intermetallic Hf2Ga2Al (Fdd2), neutral Al_Hf, 30-atom supercell, referenced to the pure elements by r²SCAN+rVV10 → E_f 2.39 eV